Simulation summary

Task: estimate the r²SCAN result for an In atom (with a share of the trapped electrons; neighbours O at 2.10, 2.18 and 2.29 Å; nearest metal Ga at 2.64 Å; 1.36 Å from the defect) at an O vacancy (charge 0; the missing O was bonded to 1 In, 1 Ga and 1 Zn; nearest metals In at 1.4 Å, Ga at 1.6 Å, Zn at 2.3 Å, Zn at 2.8 Å and Zn at 3.0 Å) in non-crystalline InGaZnO4 (remark: a learned potential made the glass).
Answer: excess s-electron population in the atomic sphere over that of the same atom in the absence of the defect 0.12